crystal  space group  theory  result  experiment
NbAu  P4/mmm  DFT-r2SCAN  real part of the relative permittivity at 633 nm -6.5; imaginary relative permittivity (2nk) at 633 nm 18  -
ScTi₄Fe₅  P4/mmm  DFT-r2SCAN  elastic tensor component C11 387 GPa; elastic tensor component C12 91.3 GPa; elastic tensor component C13 89.1 GPa; elastic tensor component C33 377 GPa; elastic tensor component C44 81.4 GPa; elastic tensor component C66 83.1 GPa  -
NaGa₂VO₆  C2/c  DFT-r2SCAN  electric field gradient (EFG) Vzz at sodium nuclei -0.89 ×10²¹ V/m²; Na quadrupolar asymmetry parameter ηQ 0.67; magnitude of the Na quadrupole coupling constant 2.24 MHz; highest-frequency Na NQR line 1.20 MHz; electric field gradient (EFG) Vzz at gallium nuclei -4.95 ×10²¹ V/m²; Ga quadrupolar asymmetry parameter ηQ 0.37  -
Hf₃VFe₈  R3m  DFT-r2SCAN  electron occupation of the 5d subshell per hafnium atom 3.2; occupied Hf 5d band center relative to the Fermi level -2.53 eV; electron occupation of the 3d subshell per vanadium atom 3.8; occupied V 3d band center relative to the Fermi level -2.11 eV; electron occupation of the 3d subshell per iron atom 6.7; occupied Fe 3d band center relative to the Fermi level -2.62 eV  -
CsCl-type GdCu  -  DFT-r2SCAN  ħω_p (intraband, unscreened) 4.73 eV; lowest plasmon frequency 12.36 eV; plasmonic figure of merit −ε′/ε″ at 633 nm 0.47; absorptance averaged over the solar spectrum in the opaque limit 42 %; VLT (10 nm film) 45 %; absorptive part ε2 of the interband dielectric function averaged from 800 to 2500 nm 30  -
tellurium dioxide (TeO₂)  Pmc2₁  GW (G₀W₀@r2SCAN)  computed bandgap 4.75 eV  TeO2 (amorphous): optical gap 3.44 eV
CeCmCl5  P21/m  r2SCAN+U  E_form -2.51 eV per atom  -
Ag2MgInF7  Imma  DFT-r2SCAN  elastic tensor component C44 24.0 GPa; elastic tensor component C55 24.7 GPa; elastic tensor component C66 25.2 GPa  -
CoPd₈  I4/mmm  r2SCAN with spin–orbit coupling  orbital moment of Co for c-axis magnetisation 0.085 μ_B; m_orb(Co) for M ∥ [110] 0.078 μ_B  -
Sc2Mo4In3C3  C2/c  DFT-r2SCAN  electric field gradient (EFG) Vzz at scandium nuclei -0.84 ×10²¹ V/m²; Sc quadrupolar asymmetry parameter ηQ 0.86; magnitude of the Sc quadrupole coupling constant 4.48 MHz; highest-frequency Sc NQR line 0.884 MHz  -
Mg₆Ni  P1̄  DFT-r2SCAN  electric field gradient (EFG) Vzz at nickel nuclei -0.65 ×10²¹ V/m²; Ni quadrupolar asymmetry parameter ηQ 0.28; magnitude of the Ni quadrupole coupling constant 2.55 MHz; highest-frequency Ni NQR line 1.29 MHz  -
C₉H₂₀LiN₃O₂S  P1̄  r2SCAN+rVV10  E_form -0.25 eV per atom  -